Calculated properties

HISS gives La at the Hf position (La_Hf) in m-hafnium(IV) oxide (spin-polarized, total moment 1 μB at charge state 0 and 0 μB at charge state -1) (remark: such barriers missed their lab check, and real ones can be far lower) a height of the crossing point above the initial-state minimum in the configuration coordinate diagram, electron capture at q = 0 of 1.51 eV.